Calculated properties

monoclinic P21/c phase of ZrO2 with 3.12% uncompensated vacancies on the O sublattice, clamping: polar-phase (111) plane at +2% biaxial strain, orientation: lowest in energy for this phase, cell: Zr32O62 by r2SCAN+rVV10 → Z*(Zr), mean 5.23 e, Z*(O), mean -2.70 e
amorphous oxide of In and Zn in the atomic ratio 5:1, O atom (bonded to 3 In at 2.05 to 2.11 Å), defect-free, melt-quenched sample 2 by r2SCAN with semicore states (remark: such values missed their lab check; a learned potential made the glass) → ¹⁷O quadrupole coupling C_Q (eQV_zz/h) 5.40 MHz